## hexagonal BaO3Ti, Zr on the Ti site (site 1 of 2), 1 in 6
PBEsol results
energy of substitution: -0.73 eV

## perovskite F3KV [#221], Rb on the K site, 1 in 8
DD-RSH-CAM results
remark: not the ground state
theoretical largest energy gap near the Fermi level: 6.797 eV
theoretical occupied-unoccupied gap: 6.797 eV
net spin magnetisation per cell: 24 Bohr magnetons
maximum local spin moment: 2.489 Bohr magnetons

## Sr8Ag [I4/mmm], (100) surface, 6.8 Å film
r²SCAN results
average nearest-neighbor distance: 3.831 Å
slab thickness d between the centres of the outermost atoms: 5.886 Å
minimum interatomic distance: 3.554 Å

## Mn3B2O6 [Pnnm], Se substituting for O (site 1 of 2), 1 in 24
r²SCAN+rVV10 results
remark: not the ground state
energy of substitution: 5.27 eV